First-principles data

amorphous InGaZnO4, Ga atom (neighbours O at 1.80, 1.87, 1.87 and 1.89 Å; nearest metal Ga at 3.12 Å; 3.16 Å from the defect) at interstitial H (charge 0; as H on metal; nearest metals Zn at 1.9 Å, In at 2.7 Å, Ga at 2.9 Å, Ga at 3.2 Å and In at 3.2 Å) by LAK on r2SCAN geometries (remark: a learned potential made the glass; the structure isn't a minimum in HSE06; the isotropic part lacks core polarization; this form is never the stable one in HSE06) → Ga-69 isotropic HFCC -27.9 MHz, ⁶⁹Ga principal hyperfine coupling (smallest in magnitude) -26.3 MHz, ⁶⁹Ga hyperfine principal value (intermediate in magnitude) -28.6 MHz, ⁶⁹Ga hyperfine principal value (largest in magnitude) -28.7 MHz
Ga2O3 with an amorphous structure, Ga atom (neighbours O at 1.77, 1.82, 1.87 and 1.88 Å; nearest metal Ga at 2.80 Å; 5.43 Å from the defect) at an O vacancy holding one H (charge 0; as H on metal; the missing O was bonded to 3 Ga; nearest metals Ga at 1.7 Å, Ga at 1.8 Å, Ga at 2.4 Å, Ga at 3.0 Å and Ga at 3.2 Å) by LAK on r2SCAN geometries (remark: not checked against measurements; a learned potential made the glass; the isotropic part lacks core polarization; this form is never the stable one in HSE06) → Ga-69 isotropic HFCC 27.3 MHz, ⁶⁹Ga principal hyperfine coupling (smallest in magnitude) 25.4 MHz, ⁶⁹Ga hyperfine principal value (intermediate in magnitude) 25.7 MHz, ⁶⁹Ga hyperfine principal value (largest in magnitude) 30.8 MHz
amorphous Ga-Zn oxide (Ga:Zn = 5:1), Ga atom (neighbours O at 1.91, 1.92, 1.94, 1.96 and 1.98 Å; nearest metal Ga at 2.83 Å; 4.82 Å from the defect) at an O vacancy (charge +1; the missing O was bonded to 2 Ga and 1 Zn; nearest metals Ga at 1.6 Å, Zn at 2.0 Å, Ga at 2.5 Å, Ga at 2.8 Å and Ga at 3.2 Å) by LAK on r2SCAN geometries (remark: not checked against measurements; a learned potential made the glass; the isotropic part lacks core polarization; this form is never the stable one in HSE06) → Ga-69 isotropic HFCC 53.8 MHz, ⁶⁹Ga principal hyperfine coupling (smallest in magnitude) 52.0 MHz, ⁶⁹Ga hyperfine principal value (intermediate in magnitude) 52.2 MHz, ⁶⁹Ga hyperfine principal value (largest in magnitude) 57.4 MHz
amorphous ternary oxide containing gallium and zinc in a mole ratio of 1 to 1, Ga atom (neighbours O at 1.81, 1.82 and 1.90 Å; nearest metal Zn at 2.72 Å; 1.73 Å from the defect) with the most spin in its sphere at an O vacancy holding one H (charge 0; as H on metal; the missing O was bonded to 2 Ga and 2 Zn; nearest metals Ga at 1.6 Å, Ga at 1.7 Å, Zn at 2.1 Å, Zn at 2.4 Å and Zn at 2.9 Å) by HSE06 on r2SCAN geometries (remark: not checked against measurements; a learned potential made the glass; this method's Ga and In couplings were 30 to 70% too small in two measured radicals; the isotropic part lacks core polarization; this form is never the stable one in HSE06) → Ga-69 isotropic HFCC 820 MHz, ⁶⁹Ga principal hyperfine coupling (smallest in magnitude) 779 MHz, ⁶⁹Ga hyperfine principal value (intermediate in magnitude) 780 MHz, ⁶⁹Ga hyperfine principal value (largest in magnitude) 901 MHz
amorphous ternary oxide containing indium and gallium in a mole ratio of 1 to 5, Ga atom (neighbours O at 1.84, 1.84, 1.86 and 1.89 Å; nearest metal Ga at 2.92 Å; 4.32 Å from the defect) at an O vacancy (charge +1; the missing O was bonded to 1 In and 2 Ga; nearest metals Ga at 1.8 Å, In at 2.0 Å, Ga at 2.5 Å, Ga at 3.4 Å and Ga at 3.5 Å) by DFT (r2SCAN) (remark: not checked against measurements; a learned potential made the glass; this method's Ga and In couplings were 30 to 70% too small in two measured radicals; the isotropic part lacks core polarization) → Ga-69 isotropic HFCC 112 MHz, ⁶⁹Ga principal hyperfine coupling (smallest in magnitude) 109 MHz, ⁶⁹Ga hyperfine principal value (intermediate in magnitude) 109 MHz, ⁶⁹Ga hyperfine principal value (largest in magnitude) 119 MHz